DFT results

Formula & System & Theory & Remark & Lowest single-hop migration barrier of F, charge -1 [eV] \\
\hline
a-In-Ga-Zn-O (In:Ga:Zn = 3:1:1) containing an F_i defect & mean over sites & DFT-r2SCAN & a learned potential made the glass; not checked against measurements; a lower hop is often missed; one hop doesn't show how mobile it is & 0.87 \\